Ru₂Al₃ intermetallic (space group I4/mmm, tetragonal), point defect Au_{Ru}, 1 in 18 by SevenNet-0 (machine-learned potential) -> substitution energy 0.27 eV
barium tungsten oxide (BaWO₄) (space group C2/c, monoclinic), point defect Co_{W}, 1 in 4 by HSE06 -> substitution energy 9.53 eV